First-principles data

formula	symmetry	system	theory	remark	result
PbAt2	-	sheet	PBEsol+SOC	-	electron affinity 4.30 eV
Y<sub>2</sub>Ag<sub>2</sub>SiGe	P-6m2	superlattice with 1/1 periodicity	DFT (PBEsol)	-	density of states within about 0.4 eV of the Fermi level 0.394 states/eV per atom; highest zone-centre vibration of the computed cell 294.5 cm⁻¹
BaSrO<sub>4</sub>	C2/m	superlattice with 1/1 periodicity	evGW0@r2SCAN	doubtful: the cells may differ in a second way, such as a distortion that only some of them made, so their differences needn't come from the stated change	calculated band gap 4.64 eV
TiGeO<sub>4</sub>	P2<sub>1</sub>	superlattice with 2/2 periodicity	GLLB-SC	-	electron effective mass 2.81 electron masses